Formula; Space group; System; Theory; Remark; Result
zincblende gallium arsenide; -; Na_{Ga} center, charge -1, spin 1/2, about C3v symmetry, nucleus: Na with 4 As at 2.65 to 2.68 Å, part of the defect, 2.68 Å from the atom with the most spin; HSE06 hybrid DFT; -; "quadrupole coupling eQVzz/h of ²³Na 1.38 MHz; field-gradient asymmetry η 0.00; net spin on the atom (in its Voronoi cell) 0.070 electrons; net s spin on the atom (in its PAW sphere) 0.002 electrons; net p spin on the atom (in its PAW sphere) 0.010 electrons"
periclase (magnesium oxide); -; V_{Mg}-Na_{Mg}, charge 0, spin 3/2, about Cs symmetry, nucleus: Na with 6 O at 2.21 to 2.25 Å, part of the defect, 2.25 Å from the atom with the most spin; PBEsol on HSE06 geometries; -; "quadrupole coupling eQVzz/h of ²³Na -1.08 MHz; net spin on the atom (in its Voronoi cell) -0.002 electrons"
quartz (silica); P3221; Na_{i}-Al_{Si}, charge +1, spin 1/2, about C1 symmetry, nucleus: Na with 6 O at 2.18 to 2.55 Å, part of the defect, 3.45 Å from the atom with the most spin; PBEsol on HSE06 geometries; HSE06, which gave the structure, may spread the hole too far; "quadrupole coupling eQVzz/h of ²³Na -5.08 MHz; net spin on the atom (in its Voronoi cell) 0.000 electrons"